1. monoclinic Na4B2O5 (space group C2/c, #15): r2SCAN meta-GGA density 2.62 g/cm³, energy relative to competing phases -14 meV per atom, atomisation energy per atom 5.07 eV per atom
2. tetragonal SnBiBa3O4 (space group P4/nmm, #129): r2SCAN meta-GGA density 6.87 g/cm³, energy relative to competing phases 68 meV per atom, atomisation energy per atom 4.78 eV per atom, DOS(EF) 0.15 per eV per atom
3. trigonal Cu2Pd3Ni (space group P-3m1, #164): GGA-PBEsol density 10.85 g/cm³, energy relative to competing phases 43 meV per atom, DOS(EF) 1.02 per eV per atom
4. monoclinic CdMg5O6 (space group C2/m, #12): r2SCAN meta-GGA density 4.56 g/cm³, energy relative to competing phases 55 meV per atom, atomisation energy per atom 4.85 eV per atom
5. orthorhombic AgAsSe (space group Pnma, #62): r2SCAN+rVV10 density 5.77 g/cm³, energy relative to competing phases 48 meV per atom, atomisation energy per atom 3.04 eV per atom, DOS(EF) 0.08 per eV per atom
6. tetragonal Al3HfSi (space group P42/nmc, #137): r2SCAN meta-GGA density 5.69 g/cm³, energy relative to competing phases 24 meV per atom, atomisation energy per atom 4.69 eV per atom, DOS(EF) 0.27 per eV per atom
7. Fe3O4 (space group R-3m): r2SCAN meta-GGA density 5.26 g/cm³, atomisation energy per atom 5.26 eV per atom, DOS(EF) 0.31 per eV per atom; vs experiment: Fe3O4 (Fd-3m): cohesive energy = 3364 kJ/mol (standard enthalpy of atomisation at 298 K); Fe3O4 (magnetite, Fd-3m): density = 5.2 g/cm³ (synthetic)
8. Be3N2 (space group Ia-3): r2SCAN meta-GGA density 2.74 g/cm³, energy relative to competing phases -1212 meV per atom, atomisation energy per atom 5.41 eV per atom; vs experiment: density = 2.709 g/cm³ (α, pycnometric)
9. β-iron monoboride (space group Pnma, #62): r2SCAN meta-GGA density 6.81 g/cm³, energy relative to competing phases 20 meV per atom, DOS(EF) 0.42 per eV per atom; vs experiment: density = 6.75 g/cm³
10. tetragonal Ag2Cr5V3 (space group P4mm, #99): r2SCAN meta-GGA density 7.39 g/cm³, energy relative to competing phases 111 meV per atom, atomisation energy per atom 3.61 eV per atom, DOS(EF) 0.36 per eV per atom
11. orthorhombic AuAgSrGe (space group Pmm2, #25): r2SCAN meta-GGA density 8.31 g/cm³, atomisation energy per atom 3.53 eV per atom, DOS(EF) 0.357 per eV per atom
12. monoclinic Ta3O4N (space group P21/m, #11): r2SCAN meta-GGA density 10.91 g/cm³, energy relative to competing phases 84 meV per atom, atomisation energy per atom 7.44 eV per atom, DOS(EF) 0.04 per eV per atom